Crystal, Space group, System, Functional, Result
MoSi2, I4/mmm, "cleavage through a sheet of O on Si sites in the (001) plane, C11b structure, 2.44 O per nm² or 1 per 4 primitive cells of the plane, neutral cell, cut between atomic planes 1.33 Å apart, with Si outermost on both sides, with O on the relaxed surface after cleaving", r²SCAN, work function (of the face with O) 4.48 eV
Ir, Fm-3m, "cleavage through a sheet of interstitial H in the (100) plane, 13.54 H per nm² or 1 per primitive cell of the plane, neutral cell, cut between atomic planes 1.92 Å apart, with H on the relaxed surface after cleaving", r²SCAN, work function (of the face with H) 5.63 eV